DFT-PBEsol gives ordered Ga0.5Al0.5N (P3m1, No. 156) (cell parameters taken from InAlN2) an average nearest-neighbour interatomic distance of 2.018 Å and an average distance from the Ga site to its 4 nearest neighbors of 2.052 Å.
DFT-PBEsol gives WMoBSi (P3m1, No. 156) (cell parameters taken from WMoCSi) an average nearest-neighbour interatomic distance of 2.286 Å and an average distance from the B site to its 6 nearest neighbors of 2.218 Å.
DFT-PBEsol predicts that HfSiC2 (P-4m2, No. 115) (cell parameters taken from GeSiC2) has an average nearest-neighbour interatomic distance of 1.884 Å and an average distance from the Hf site to its 4 nearest neighbors of 2.041 Å.
DFT-PBEsol predicts that ordered Cd0.25Zn0.75S (Cm, No. 8) (cell parameters taken from CdZn3Se4) has an average nearest-neighbour interatomic distance of 2.457 Å and an average distance from the S site to its 4 nearest neighbors of 2.494 Å.
DFT-r2SCAN predicts that Ba2NBr (R-3m, No. 166) (cell parameters taken from Ba2NCl) has an average nearest-neighbour interatomic distance of 2.913 Å and an average distance from the Br site to its 6 nearest neighbors of 3.358 Å.
DFT-PBEsol predicts that BaHg (R-3m) has an average nearest-neighbour interatomic distance of 3.533 Å and a mean nearest-neighbour (NN) distance of barium for a coordination number of 8 of 3.541 Å.
DFT-PBEsol gives body-centered cubic Mo (+1.6% (001) biaxial strain, out-of-plane dimension fixed) an average nearest-neighbour interatomic distance of 2.739 Å, a shortest center-to-vertex distance in the Mo coordination polyhedron of 2.739 Å and a longest Mo–neighbour distance in the first coordination sphere of 2.739 Å.
DFT-PBEsol gives wurtzite ZnS (P63mc) (+3% biaxial strain in the (0001) plane, other dimensions held) an average nearest-neighbour interatomic distance of 2.352 Å, a shortest center-to-vertex distance in the Zn coordination polyhedron of 2.352 Å and a longest Zn–neighbour distance in the first coordination sphere of 2.368 Å.
Experiment gives RbO2 (I4/mmm) a = 4.25, c = 7.04 Å. DFT-PBEsol gives RbO2 (I4/mmm, No. 139) (remark: doubtful) an average nearest-neighbour interatomic distance of 1.805 Å and a cell length c of 6.809 Å.
DFT-PBEsol predicts that tetragonal PbTiO3 (+2.4% (001) biaxial strain, out-of-plane dimension fixed) has an average nearest-neighbour interatomic distance of 2.002 Å, a shortest center-to-vertex distance in the Pb coordination polyhedron of 2.492 Å and a longest Pb–neighbour distance in the first coordination sphere of 2.864 Å.
DFT-PBEsol predicts that TiRhSb (F-43m) (on the lattice of TiCoSb) has an average nearest-neighbour interatomic distance of 2.519 Å and an average distance from the Rh site to its 8 nearest neighbors of 2.519 Å.
DFT-r2SCAN predicts that cubic KTaO3 (-4.5% [001] uniaxial strain, lateral dimensions fixed) has an average nearest-neighbour interatomic distance of 2.115 Å, a shortest center-to-vertex distance in the O coordination polyhedron of 1.908 Å and a longest O–neighbour distance in the first coordination sphere of 1.998 Å.
DFT-PBEsol predicts that OsAs2 (Pnnm) (on the lattice of FeAs2) has an average nearest-neighbour interatomic distance of 2.330 Å and an average distance from the Os site to its 6 nearest neighbors of 2.373 Å.
DFT-PBEsol gives Y2C (R-3m) (+3% uniaxial strain along [0001], other dimensions held) an average nearest-neighbour interatomic distance of 2.457 Å, a shortest center-to-vertex distance in the C coordination polyhedron of 2.457 Å and a longest C–neighbour distance in the first coordination sphere of 2.457 Å.
DFT-PBEsol gives rock-salt SrTe (Fm-3m, No. 225) (-3% [001] uniaxial strain, lateral dimensions fixed) an average nearest-neighbour interatomic distance of 3.208 Å, a shortest center-to-vertex distance in the Sr coordination polyhedron of 3.208 Å and a longest Sr–neighbour distance in the first coordination sphere of 3.307 Å.
DFT-PBEsol gives SrMg2N2 (P-3m1, No. 164) (+1.6% (0001) biaxial strain, out-of-plane dimension fixed) an average nearest-neighbour interatomic distance of 2.302 Å, a shortest center-to-vertex distance in the Mg coordination polyhedron of 2.190 Å and a longest Mg–neighbour distance in the first coordination sphere of 2.233 Å.
DFT-PBEsol predicts that LaVBN (P4/nmm) (on the lattice of LaNiBN) has an average nearest-neighbour interatomic distance of 1.834 Å and an average distance from the V site to its 4 nearest neighbors of 2.233 Å.
DFT-PBEsol gives FeS2 (Pa-3) (on the lattice of RuS2) (remark: doubtful) an average nearest-neighbour interatomic distance of 2.279 Å and an average distance from the Fe site to its 6 nearest neighbors of 2.329 Å.
DFT-PBEsol predicts that LiZnN (F-43m, No. 216) (+3% (111) biaxial strain, out-of-plane dimension fixed) has an average nearest-neighbour interatomic distance of 2.102 Å, a shortest center-to-vertex distance in the Zn coordination polyhedron of 2.105 Å and a longest Zn–neighbour distance in the first coordination sphere of 2.160 Å.
DFT-r2SCAN gives TaC (P-62m, No. 189) (cell parameters taken from TaN) an average nearest-neighbour interatomic distance of 2.124 Å and an average distance from the C site to its 5 nearest neighbors of 2.140 Å.
DFT-PBEsol gives VTiSi4 (F222, No. 22) (cell parameters taken from HfTiSi4) an average nearest-neighbour interatomic distance of 2.577 Å and an average distance from the V site to its 10 nearest neighbors of 2.725 Å.